Computed values

L21 Cu$_2$MnIn by r2SCAN, quasi-harmonic to first order → α$_V$/3 at 300 K (r2SCAN) 18.6 10⁻⁶/K, r2SCAN-calculated mean Grüneisen constant at 300 K 2.23, constant-volume thermal pressure coefficient at 300 K from the r2SCAN functional 6.07 MPa/K
LaAlTeO6 [P312] by r2SCAN, quasi-harmonic to first order → α$_V$/3 at 300 K (r2SCAN) 4.1 10⁻⁶/K, r2SCAN average linear TEC in the range 300–1000 K 5.4 10⁻⁶/K, r2SCAN-calculated mean Grüneisen constant at 300 K 0.78, constant-volume thermal pressure coefficient at 300 K from the r2SCAN functional 1.78 MPa/K
Be$_2$GeO$_4$ [P2$_1$/c] by r2SCAN, quasi-harmonic to first order → α$_V$/3 at 300 K (r2SCAN) 4.5 10⁻⁶/K, r2SCAN average linear TEC in the range 300–1000 K 7.1 10⁻⁶/K, r2SCAN-calculated mean Grüneisen constant at 300 K 0.58, constant-volume thermal pressure coefficient at 300 K from the r2SCAN functional 1.52 MPa/K
Sc$_3$Se$_2$S$_2$ [C2/m] by r2SCAN, quasi-harmonic to first order → α$_V$/3 at 300 K (r2SCAN) 11.8 10⁻⁶/K, r2SCAN average linear TEC in the range 300–1000 K 12.7 10⁻⁶/K, r2SCAN-calculated mean Grüneisen constant at 300 K 1.27, constant-volume thermal pressure coefficient at 300 K from the r2SCAN functional 2.29 MPa/K
ScInGa$_2$S$_6$ [P3$_1$] by r2SCAN, quasi-harmonic to first order → α$_V$/3 at 300 K (r2SCAN) 9.1 10⁻⁶/K, r2SCAN average linear TEC in the range 300–1000 K 9.9 10⁻⁶/K, r2SCAN-calculated mean Grüneisen constant at 300 K 0.51, constant-volume thermal pressure coefficient at 300 K from the r2SCAN functional 0.79 MPa/K
Zn4Be3Si3O13 [P-43n] by r2SCAN, quasi-harmonic to first order → α$_V$/3 at 300 K (r2SCAN) 3.8 10⁻⁶/K, r2SCAN average linear TEC in the range 300–1000 K 5.7 10⁻⁶/K, r2SCAN-calculated mean Grüneisen constant at 300 K 0.66, constant-volume thermal pressure coefficient at 300 K from the r2SCAN functional 1.61 MPa/K
ScGa$_3$S$_6$ [P$\bar{3}$1c] by r2SCAN, quasi-harmonic to first order → α$_V$/3 at 300 K (r2SCAN) 11.9 10⁻⁶/K, r2SCAN average linear TEC in the range 300–1000 K 12.7 10⁻⁶/K, r2SCAN-calculated mean Grüneisen constant at 300 K 0.40, constant-volume thermal pressure coefficient at 300 K from the r2SCAN functional 0.51 MPa/K
La$_2$WO$_6$ [Pmn2$_1$] by r2SCAN, quasi-harmonic to first order → α$_V$/3 at 300 K (r2SCAN) 7.2 10⁻⁶/K, r2SCAN average linear TEC in the range 300–1000 K 8.2 10⁻⁶/K, r2SCAN-calculated mean Grüneisen constant at 300 K 1.27, constant-volume thermal pressure coefficient at 300 K from the r2SCAN functional 2.74 MPa/K
Suzuki-type Li$_6$MgBr$_8$ by r2SCAN, quasi-harmonic to first order → α$_V$/3 at 300 K (r2SCAN) 48.6 10⁻⁶/K, r2SCAN-calculated mean Grüneisen constant at 300 K 1.93, constant-volume thermal pressure coefficient at 300 K from the r2SCAN functional 3.40 MPa/K
ZrW$_2$N$_4$ [Cc] by r2SCAN, quasi-harmonic to first order → α$_V$/3 at 300 K (r2SCAN) 3.6 10⁻⁶/K, r2SCAN average linear TEC in the range 300–1000 K 4.7 10⁻⁶/K, r2SCAN-calculated mean Grüneisen constant at 300 K 1.17, constant-volume thermal pressure coefficient at 300 K from the r2SCAN functional 2.93 MPa/K
Hf$_2$Ti$_2$Al$_3$ [P6/mmm] by r2SCAN, quasi-harmonic to first order → α$_V$/3 at 300 K (r2SCAN) 7.9 10⁻⁶/K, r2SCAN average linear TEC in the range 300–1000 K 8.5 10⁻⁶/K, r2SCAN-calculated mean Grüneisen constant at 300 K 1.34, constant-volume thermal pressure coefficient at 300 K from the r2SCAN functional 2.89 MPa/K
beta-TaON by r2SCAN, quasi-harmonic to first order → α$_V$/3 at 300 K (r2SCAN) 4.5 10⁻⁶/K, r2SCAN average linear TEC in the range 300–1000 K 5.7 10⁻⁶/K, r2SCAN-calculated mean Grüneisen constant at 300 K 1.40, constant-volume thermal pressure coefficient at 300 K from the r2SCAN functional 3.85 MPa/K
AlMoO$_4$ [C2/m] by r2SCAN, quasi-harmonic to first order → α$_V$/3 at 300 K (r2SCAN) 4.4 10⁻⁶/K, r2SCAN average linear TEC in the range 300–1000 K 6.0 10⁻⁶/K, r2SCAN-calculated mean Grüneisen constant at 300 K 1.14, constant-volume thermal pressure coefficient at 300 K from the r2SCAN functional 3.29 MPa/K
Sm3Au3Bi4 [I-43d] by r2SCAN, quasi-harmonic to first order → α$_V$/3 at 300 K (r2SCAN) 14.4 10⁻⁶/K, r2SCAN average linear TEC in the range 300–1000 K 14.6 10⁻⁶/K, r2SCAN-calculated mean Grüneisen constant at 300 K 2.12, constant-volume thermal pressure coefficient at 300 K from the r2SCAN functional 3.25 MPa/K
Sc$_4$Ir$_7$Ge$_6$ [Im$\bar{3}$m] by r2SCAN, quasi-harmonic to first order → α$_V$/3 at 300 K (r2SCAN) 8.5 10⁻⁶/K, r2SCAN average linear TEC in the range 300–1000 K 8.9 10⁻⁶/K, r2SCAN-calculated mean Grüneisen constant at 300 K 1.97, constant-volume thermal pressure coefficient at 300 K from the r2SCAN functional 4.86 MPa/K
Sc$_6$Fe$_{16}$Ga$_7$ [Fm$\bar{3}$m] by r2SCAN, quasi-harmonic to first order → α$_V$/3 at 300 K (r2SCAN) 9.2 10⁻⁶/K, r2SCAN average linear TEC in the range 300–1000 K 9.6 10⁻⁶/K, r2SCAN-calculated mean Grüneisen constant at 300 K 1.16, constant-volume thermal pressure coefficient at 300 K from the r2SCAN functional 3.09 MPa/K
SmTm9Bi2Pt2Sn7Ge2SiO42 [C2/m] by r2SCAN, quasi-harmonic to first order → α$_V$/3 at 300 K (r2SCAN) 9.1 10⁻⁶/K, r2SCAN average linear TEC in the range 300–1000 K 10.4 10⁻⁶/K, r2SCAN-calculated mean Grüneisen constant at 300 K 2.03, constant-volume thermal pressure coefficient at 300 K from the r2SCAN functional 5.35 MPa/K
Mg4V2O9 [P-3c1] by r2SCAN, quasi-harmonic to first order → α$_V$/3 at 300 K (r2SCAN) 10.1 10⁻⁶/K, r2SCAN average linear TEC in the range 300–1000 K 12.1 10⁻⁶/K, r2SCAN-calculated mean Grüneisen constant at 300 K 1.63, constant-volume thermal pressure coefficient at 300 K from the r2SCAN functional 4.94 MPa/K
LiVRuSi [F-43m] by r2SCAN, quasi-harmonic to first order → α$_V$/3 at 300 K (r2SCAN) 7.7 10⁻⁶/K, r2SCAN average linear TEC in the range 300–1000 K 8.8 10⁻⁶/K, r2SCAN-calculated mean Grüneisen constant at 300 K 1.57, constant-volume thermal pressure coefficient at 300 K from the r2SCAN functional 4.33 MPa/K
LiMn$_2$Te$_3$ [Imm2] by r2SCAN, quasi-harmonic to first order → α$_V$/3 at 300 K (r2SCAN) 6.8 10⁻⁶/K, r2SCAN average linear TEC in the range 300–1000 K 8.0 10⁻⁶/K, r2SCAN-calculated mean Grüneisen constant at 300 K 0.47, constant-volume thermal pressure coefficient at 300 K from the r2SCAN functional 0.60 MPa/K
CoAlO$_3$ [R3c] by r2SCAN, quasi-harmonic to first order → α$_V$/3 at 300 K (r2SCAN) 5.0 10⁻⁶/K, r2SCAN average linear TEC in the range 300–1000 K 7.0 10⁻⁶/K, r2SCAN-calculated mean Grüneisen constant at 300 K 1.22, constant-volume thermal pressure coefficient at 300 K from the r2SCAN functional 3.83 MPa/K
Ni$_5$O$_4$S [P6$_3$/mmc] by r2SCAN, quasi-harmonic to first order → α$_V$/3 at 300 K (r2SCAN) 11.4 10⁻⁶/K, r2SCAN average linear TEC in the range 300–1000 K 12.8 10⁻⁶/K, r2SCAN-calculated mean Grüneisen constant at 300 K 1.75, constant-volume thermal pressure coefficient at 300 K from the r2SCAN functional 6.19 MPa/K
FeCo$_4$Ga [C2/m] by r2SCAN, quasi-harmonic to first order → α$_V$/3 at 300 K (r2SCAN) 9.7 10⁻⁶/K, r2SCAN average linear TEC in the range 300–1000 K 10.4 10⁻⁶/K, r2SCAN-calculated mean Grüneisen constant at 300 K 1.53, constant-volume thermal pressure coefficient at 300 K from the r2SCAN functional 5.13 MPa/K
LaNi$_{12}$ [I4/mmm] by r2SCAN, quasi-harmonic to first order → α$_V$/3 at 300 K (r2SCAN) 11.9 10⁻⁶/K, r2SCAN average linear TEC in the range 300–1000 K 12.7 10⁻⁶/K, r2SCAN-calculated mean Grüneisen constant at 300 K 1.73, constant-volume thermal pressure coefficient at 300 K from the r2SCAN functional 5.65 MPa/K
NaBiSe2 [Fd-3m] by r2SCAN+rVV10, quasi-harmonic to first order → α$_V$/3 at 300 K (r2SCAN) 20.4 10⁻⁶/K, r2SCAN-calculated mean Grüneisen constant at 300 K 1.67, constant-volume thermal pressure coefficient at 300 K from the r2SCAN functional 2.54 MPa/K
Si$_2$ON$_2$ [Cmc2$_1$] by r2SCAN, quasi-harmonic to first order → α$_V$/3 at 300 K (r2SCAN) 1.1 10⁻⁶/K, r2SCAN average linear TEC in the range 300–1000 K 2.6 10⁻⁶/K, r2SCAN-calculated mean Grüneisen constant at 300 K 0.24, constant-volume thermal pressure coefficient at 300 K from the r2SCAN functional 0.45 MPa/K; vs experiment: linear thermal expansion coefficient = 4.3 10⁻⁶/K (ceramic, 298 to 1273 K)
double perovskite Ba$_2$ScSbO$_6$ by r2SCAN, quasi-harmonic to first order → α$_V$/3 at 300 K (r2SCAN) 8.7 10⁻⁶/K, r2SCAN average linear TEC in the range 300–1000 K 9.9 10⁻⁶/K, r2SCAN-calculated mean Grüneisen constant at 300 K 1.62, constant-volume thermal pressure coefficient at 300 K from the r2SCAN functional 3.90 MPa/K
Sc$_3$Ni$_2$Os$_4$ [C2/m] by r2SCAN, quasi-harmonic to first order → α$_V$/3 at 300 K (r2SCAN) 7.3 10⁻⁶/K, r2SCAN average linear TEC in the range 300–1000 K 7.8 10⁻⁶/K, r2SCAN-calculated mean Grüneisen constant at 300 K 1.81, constant-volume thermal pressure coefficient at 300 K from the r2SCAN functional 4.62 MPa/K
Cu4Cd2Zn [R-3] by r2SCAN, quasi-harmonic to first order → α$_V$/3 at 300 K (r2SCAN) 19.8 10⁻⁶/K, r2SCAN-calculated mean Grüneisen constant at 300 K 2.35, constant-volume thermal pressure coefficient at 300 K from the r2SCAN functional 6.55 MPa/K
RaInO3 [Pm-3m] by r2SCAN, quasi-harmonic to first order → α$_V$/3 at 300 K (r2SCAN) 13.5 10⁻⁶/K, r2SCAN average linear TEC in the range 300–1000 K 15.0 10⁻⁶/K, r2SCAN-calculated mean Grüneisen constant at 300 K 1.88, constant-volume thermal pressure coefficient at 300 K from the r2SCAN functional 4.46 MPa/K
MgCo$_2$O$_4$ [P4$_1$22] by r2SCAN, quasi-harmonic to first order → α$_V$/3 at 300 K (r2SCAN) 6.0 10⁻⁶/K, r2SCAN average linear TEC in the range 300–1000 K 7.9 10⁻⁶/K, r2SCAN-calculated mean Grüneisen constant at 300 K 1.13, constant-volume thermal pressure coefficient at 300 K from the r2SCAN functional 3.49 MPa/K
spinel Mg$_2$GeO$_4$ by r2SCAN, quasi-harmonic to first order → α$_V$/3 at 300 K (r2SCAN) 6.8 10⁻⁶/K, r2SCAN average linear TEC in the range 300–1000 K 8.8 10⁻⁶/K, r2SCAN-calculated mean Grüneisen constant at 300 K 1.20, constant-volume thermal pressure coefficient at 300 K from the r2SCAN functional 3.49 MPa/K